Simulation summary

* Cu$_2$Ga$_2$SSe$_3$ (P1): GGA-PBEsol (remark: doubtful: the gap is so narrow that the bands may be inverted) conduction-band effective mass 0.05 m_0
* LiN$_3$ (lithium azide) (R-3m): HSEsol computed minimum direct band gap 5.409 eV
* HfZr2Pt2NiAl3 (Ima2): OFR2 (remark: doubtful: it includes the strain energy of another functional's geometry) E$_{form}$ -0.95 eV atom⁻¹
* BaCaMg4P4 (Cmmm): r²SCAN (remark: doubtful) harmonic mean of the directional hole effective masses 0.513 m_0
* CuBrI (Cmc21), at 4 GPa: LDA DOS near E$_F$ (about ±0.2 eV) 1.199 states/eV per atom
* Co (cobalt) (Pm-3n): GGA-PBEsol net spin moment 1.66 μ_B/atom; vs measured: Co (P63/mmc): saturation moment per atom 1.7 μB (bulk)
* scheelite-type barium tungstate (I4$_1$/a), -1% biaxial strain in the (100) plane: r²SCAN cell volume per atom 16.7 A^3/atom
* SiGe3 (P-4m2): GFN1-xTB (tight binding) (remark: without LO-TO splitting) highest phonon wavenumber at q = 0 (without LO–TO splitting) 318 1/cm
* MnRh$_2$Ga (I4/mmm), on the lattice of VRh2Ga: PBEsol+DMFT maximum dynamically screened moment of a d shell in the paramagnetic state 3.564 μB, largest instantaneous d-electron local moment 3.738 μB
* In2AsPS6 (Pmmm): AM05 (remark: doubtful: it includes the strain energy of another functional's geometry) E$_{form}$ -0.12 eV atom⁻¹
* IrSnTe (P2$_1$/c): r²SCAN conduction-band effective mass 0.55 m_0
* Zr$_8$Co$_4$SnSb$_3$ (Cm): HSE06 DOS near E$_F$ (about ±0.4 eV) 0.574 states/eV per atom